Computed values

Within r2SCAN+rVV10, the reaction Hf(NMe2)4 → HfC8H24N4(H)* (in which the surface's O-H bond parts, with what it took from the surface in brackets; Hf(NMe2)4 = tetrakis(dimethylamido)hafnium) at a full inhibitor layer of butylamine (bound by BuNH2 + OH* → C4H10N* + H2O; 4.2 per nm²) on amorphous HfO2 film surface with an areal OH density of 6.7/nm² (lateral cell area: 1.19 nm²) (remark: an unconfirmed saddle; one patch of a glass that a learned potential made) is found to have a reacting N···H separation at the transition state of 1.21 Å and a reacting O···H separation at the transition state of 1.31 Å.